trigonal In₂AlP₂As (P3m1) | GFN1-xTB (tight binding) | bulk modulus B: 63 GPa
rhombohedral Bi₃SbS₆ (R3m) | PET-MAD-S 1.6+D3(BJ) (machine-learned potential) | bulk modulus B: 39 GPa
rhombohedral ordered In₀.₆Ga₀.₄P (R3m) | GFN1-xTB (tight binding) | bulk modulus B: 70 GPa
trigonal HfW₄NbC₆ (P3m1) | PET-MAD-S 1.6 (machine-learned potential) | bulk modulus B: 289 GPa
tetragonal ScCu₄Al₈ (I4/mmm) | PET-MAD-S 1.6 (machine-learned potential) | bulk modulus B: 103 GPa
trigonal CuMnSe₂ (P3m1) | PET-OMat-S (machine-learned potential) | bulk modulus B: 59 GPa
bct Sn (I4/mmm) | rVV10 | bulk modulus B: 43 GPa; vs observed: bulk modulus = 56.65 GPa (body-centered tetragonal, high-pressure phase, extrapolated to zero pressure, diamond anvil XRD)
AuAgCd2 (Fm-3m) | r2SCAN+D3(BJ) | bulk modulus B: 108 GPa
tetragonal MnFe₄Pd₂Ni₃ (P4mm) | PET-OMat-S (machine-learned potential) | bulk modulus B: 175 GPa
orthorhombic Zn₂CdTe₃ (Cmc2₁) | Stillinger-Weber (force field) | bulk modulus B: 49 GPa
rhombohedral HfTi₃TaN₅ (R3m) | SevenNet-l3i5 (machine-learned potential) | bulk modulus B: 268 GPa
rhombohedral SiC (R3̄m) | DFT (PBEsol) | bulk modulus B: 199 GPa; vs observed: SiC (phase not stated): bulk modulus = 226 GPa (ceramic, ultrasonic pulse-echo)